r2SCAN gives a neutral Al-on-Mg antisite in Mg3Al2Se6 in R3 (supercell of 33 atoms) an average outward breathing displacement of the defect's nearest neighbours of -0.047 Å and a greatest distance moved by any host atom of 0.405 Å.

r2SCAN gives a neutral Si-on-Ni antisite in V2CoNiSi2 in R-3m (24-atom cell) an average outward breathing displacement of the defect's nearest neighbours of 0.029 Å and a greatest distance moved by any host atom of 0.154 Å.

r2SCAN gives a neutral Zn vacancy defect (site 2 of 2) in Zn2SiGeP4 in I-4 (supercell of 40 atoms) an average outward breathing displacement of the defect's nearest neighbours of -0.137 Å and a greatest distance moved by any host atom of 0.153 Å.

HSE06 predicts that a neutral S vacancy (site 5 of 5) in Cd2Zn6S5Se3 in P3m1 (48-atom cell) has an average outward breathing displacement of the defect's nearest neighbours of 0.004 Å and a greatest distance moved by any host atom of 0.779 Å.

r2SCAN predicts that a neutral Ti vacancy defect (site 4 of 5) in Ti12AgZn3 in P4/mmm (supercell of 32 atoms) has an average outward breathing displacement of the defect's nearest neighbours of -0.033 Å and a greatest distance moved by any host atom of 0.226 Å.

r2SCAN gives a neutral W vacancy defect (site 2 of 2) in Nb3W4 in R3 (supercell of 35 atoms) an average outward breathing displacement of the defect's nearest neighbours of -0.049 Å and a greatest distance moved by any host atom of 0.151 Å.

r2SCAN predicts that a neutral Mo-on-Ti antisite in Ti2MoAu in P4/mmm (32-atom cell) has an average outward breathing displacement of the defect's nearest neighbours of 0.000 Å and a greatest distance moved by any host atom of 0.044 Å.

r2SCAN gives a neutral S vacancy in Cs2Au2SnS4 in Fddd (36-atom cell) an average outward breathing displacement of the defect's nearest neighbours of -0.216 Å and a greatest distance moved by any host atom of 0.553 Å.

PBEsol gives a neutral Fe vacancy (site 2 of 5) in Fe7Pt3Ni2 in P2/m (24-atom cell) an average outward breathing displacement of the defect's nearest neighbours of -0.026 Å and a greatest distance moved by any host atom of 0.118 Å.

r2SCAN gives a neutral Hf-on-Nb antisite (site 1 of 3) in Hf2Ti3Nb3C4 in P3m1 (48-atom cell) an average outward breathing displacement of the defect's nearest neighbours of 0.029 Å and a greatest distance moved by any host atom of 0.079 Å.

PBEsol predicts that a neutral Pt vacancy in MnFePtNi in Imm2 (32-atom cell) has an average outward breathing displacement of the defect's nearest neighbours of -0.069 Å and a greatest distance moved by any host atom of 0.120 Å.

r2SCAN predicts that a neutral Cl-on-Cu antisite (4-fold site) in RbCuCl3 (rubidium copper trichloride) in I4/mmm (supercell of 30 atoms) has an average outward breathing displacement of the defect's nearest neighbours of 0.231 Å and a greatest distance moved by any host atom of 0.628 Å.